Q: What does rev-vdW-DF2 give for TiSnS4 [C2/m] (on the lattice of HfSnS4)?
A: The mean distance to the nearest neighbour is 2.499 Å and the mean distance from the Ti site to its 6 nearest neighbours is 2.482 Å.

Q: What does PBE+D3(BJ) give for HfSSe [C2/m] (sheared by +1.2% between the [010] and [100] axes)?
A: The mean distance to the nearest neighbour is 2.583 Å, the shortest distance from Hf to its first shell of neighbours is 2.543 Å and the longest distance from Hf to its first shell of neighbours is 2.666 Å.

Q: What does DFT (PBEsol) give for HfTi₂Nb₃C₅N [Cm] (sheared by +2.25% between the [001] and [010] axes)?
A: The mean distance to the nearest neighbour is 2.157 Å, the shortest distance from N to its first shell of neighbours is 2.113 Å and the longest distance from N to its first shell of neighbours is 2.309 Å.

Task: estimate the DFT (PBEsol) result for a sheet of CuSn3O4 (+1.5% uniaxial strain in its plane, at right angles to a shortest lattice vector).
Answer: mean distance to the nearest neighbour 2.046 Å, height between the outermost atoms 2.370 Å, shortest distance from Cu to its first shell of neighbours 1.930 Å, longest distance from Cu to its first shell of neighbours 1.930 Å and transverse strain in the plane -0.175 %

Q: What does DFT (PBE) give for ZrTa₃Nb₄N₈ [P3m1] (biaxially strained by +1.5% in the (0001) plane, cell otherwise fixed)?
A: The mean distance to the nearest neighbour is 2.231 Å, the shortest distance from Nb to its first shell of neighbours is 2.202 Å and the longest distance from Nb to its first shell of neighbours is 2.259 Å.

Task: estimate the DFT (PBEsol) result for an atomically thin sheet of Zr₂TaTiSe₈.
Answer: mean distance to the nearest neighbour 2.587 Å, height between the outermost atoms 3.268 Å, lattice constant a 7.157 Å, lattice constant b 12.43 Å and mean distance from the Ta site to its 6 nearest neighbours 2.590 Å

Task: estimate the DFT (PBEsol) result for an atomically thin sheet of WSSe (uniaxially strained by -0.75% along a shortest lattice vector).
Answer: mean distance to the nearest neighbour 2.439 Å, height between the outermost atoms 3.251 Å, shortest distance from W to its first shell of neighbours 2.401 Å, longest distance from W to its first shell of neighbours 2.521 Å and transverse strain in the plane 0.138 %

Q: What does DFT (PBEsol) give for MnCoS₂ [R3̄m] (at the lattice parameters of FeCoS₂)?
A: The mean distance to the nearest neighbour is 2.313 Å and the mean distance from the Mn site to its 6 nearest neighbours is 2.424 Å.

Task: estimate the DFT (PBEsol) result for InGaPAs [Cm] (under uniaxial strain of +1.5% in the [010] direction, other dimensions fixed).
Answer: mean distance to the nearest neighbour 2.446 Å, shortest distance from P to its first shell of neighbours 2.363 Å and longest distance from P to its first shell of neighbours 2.563 Å

Q: What does DFT (PBE) give for Ga₅P₄As [Imm2] (at the lattice parameters of Al₅P₄As)?
A: The mean distance to the nearest neighbour is 2.391 Å and the mean distance from the Ga site to its 4 nearest neighbours is 2.404 Å.

Q: What does r2SCAN meta-GGA give for LuAlO₃ [P6₃/mmc] (biaxially strained by -1.5% in the (101̄0) plane, cell otherwise fixed)?
A: The mean distance to the nearest neighbour is 1.902 Å, the shortest distance from Al to its first shell of neighbours is 1.796 Å and the longest distance from Al to its first shell of neighbours is 1.944 Å.

Q: What does DFT-LDA give for Hg₂STe [R3m] (under uniaxial strain of +1.5% in the [112̄0] direction, other dimensions fixed)?
A: The mean distance to the nearest neighbour is 2.595 Å, the shortest distance from Hg to its first shell of neighbours is 2.512 Å and the longest distance from Hg to its first shell of neighbours is 2.786 Å.

Task: estimate the DFT (PBEsol) result for Nb₄P₂O [P6̄m2] (at the lattice parameters of V₄P₂O).
Answer: mean distance to the nearest neighbour 2.109 Å and mean distance from the Nb site to its first shell of neighbours 2.209 Å

Q: What does DFT (PBE) give for an atomically thin sheet of SnSSe?
A: The mean distance to the nearest neighbour is 2.654 Å, the height between the outermost atoms is 3.072 Å, the lattice constant a is 3.779 Å and the mean distance from the Sn site to its 6 nearest neighbours is 2.669 Å.

Task: estimate the DFT (PBEsol) result for TiGe₂O₆ [C2] (at the lattice parameters of TiSi₂O₆) (remark: doubtful).
Answer: mean distance to the nearest neighbour 1.753 Å and mean distance from the Ge site to its 4 nearest neighbours 1.752 Å

Task: estimate the DFT (PBE) result for WCrN [P4/nmm] (at the lattice parameters of NbCrN).
Answer: mean distance to the nearest neighbour 2.078 Å and mean distance from the W site to its 5 nearest neighbours 2.194 Å

Q: What does DFT (PBEsol) give for Pb₃Zr₂Se₇ [I4/mmm] (at the lattice parameters of Pb₃Zr₂Te₇)?
A: The mean distance to the nearest neighbour is 2.848 Å and the mean distance from the Se site to its first shell of neighbours is 2.729 Å.

Q: What does DFT (PBEsol) give for an atomically thin sheet of HfNI (in-plane strain: -2%, biaxial)?
A: The mean distance to the nearest neighbour is 2.421 Å, the height between the outermost atoms is 6.989 Å, the shortest distance from I to its first shell of neighbours is 3.027 Å and the longest distance from I to its first shell of neighbours is 3.598 Å.

Task: estimate the DFT (PBEsol) result for Sn2GeTe3 [P-3m1] (+1.2% shear strain between [1-100] and [0001]).
Answer: mean distance to the nearest neighbour 3.034 Å, shortest distance from Ge to its first shell of neighbours 2.963 Å and longest distance from Ge to its first shell of neighbours 2.985 Å

Q: What does DFT (PBEsol) give for Ta₂NbC₃ [P3] (at the lattice parameters of Ta₂NbN₃)?
A: The mean distance to the nearest neighbour is 2.115 Å and the mean distance from the C site to its 5 nearest neighbours is 2.132 Å.

Task: estimate the DFT (PBE) result for a sheet of HfS2 (-2% uniaxial strain along a shortest lattice vector).
Answer: mean distance to the nearest neighbour 2.544 Å, height between the outermost atoms 2.917 Å, shortest distance from Hf to its first shell of neighbours 2.544 Å, longest distance from Hf to its first shell of neighbours 2.561 Å and transverse strain in the plane 0.361 %

Q: What does DFT (PBE) give for brookite (TiO₂) (under uniaxial strain of -1.5% in the [010] direction, other dimensions fixed)?
A: The mean distance to the nearest neighbour is 1.882 Å, the shortest distance from Ti to its first shell of neighbours is 1.863 Å and the longest distance from Ti to its first shell of neighbours is 2.076 Å.

Task: estimate the DFT (PBEsol) result for BaAl₂HfO₆ [R32] (at the lattice parameters of BaAl₂TiO₆).
Answer: mean distance to the nearest neighbour 1.988 Å and mean distance from the Hf site to its 3 nearest neighbours 2.035 Å

Q: What does DFT (PBEsol) give for SmNiFeGa₂ [I4̄m2] (at the lattice parameters of SmNiFeSn₂)?
A: The mean distance to the nearest neighbour is 2.648 Å and the mean distance from the Ga site to its 4 nearest neighbours is 2.450 Å.